Compound; Symmetry; System; Functional; Remark; Result
Hg6S2Se3Te; P-4m2; -; HSE06; -; calculated HOMO-LUMO gap 0.000 eV
ordered Mg1.5Zn1.5Ga; Cmcm; -; PET-OMAD-S (machine-learned potential); -; "Voigt–Reuss–Hill shear modulus 16.84 GPa; VRH-averaged elastic modulus E 45.93 GPa; νH 0.363; vL (polycrystal) 4.054 km s⁻¹; S-wave velocity of the polycrystalline material 1.879 km s⁻¹; ΘD (elastic) 241.4 K"
SnIn4Ag3; P3m1; -; r²SCAN; -; "a-axis length 3.186 Å; c lattice constant 20.82 Å"
ordered W0.6Mo0.4S2; Cm; two-dimensional structure, 1L nanosheet; r2SCAN+D3(BJ)-ATM; -; calculated bandgap 1.85 eV
TaB2(100) slab; I41/amd; 7.9 Å slab; PET-MAD-S 1.6 (machine-learned potential); -; E_surf 2.63 J/m^2
BaB2GeO6; R-3; Al_B defect, doped with 12.5% aluminum; r²SCAN; -; "calculated largest Eg near the Fermi energy 4.676 eV; calculated HOMO-LUMO gap 4.676 eV"
SnPb2Se3; P2/m; I_Se defect (site 3 of 4), 1 in every 12 substituted; r²SCAN; doubtful; substitutional energy 0.72 eV
CsYCdBr6; P312; neutral Cs interstitial, 27-atom cell; r²SCAN; -; "calculated largest Eg near the Fermi energy 3.003 eV; calculated HOMO-LUMO gap 0.525 eV"
TiZr2S4Se2; Cm; two-dimensional structure, 2-layer slab; HSE03; -; calculated Eg^dir 1.119 eV
HgPF6Br; P1; -; rVV10; -; "Voigt–Reuss–Hill shear modulus 7.20 GPa; VRH-averaged elastic modulus E 19.69 GPa; νH 0.368"
Pd8Al; I4/mmm; (001) surface, 5.8 Å film; GGA-PBEsol; -; E_surf 1.95 J/m^2
AuCu2AlS4; I-42m; Cd substituting for Al, 1 in 4; HSE06; -; density of states within about 0.4 eV of the Fermi energy 0.494 states/eV per atom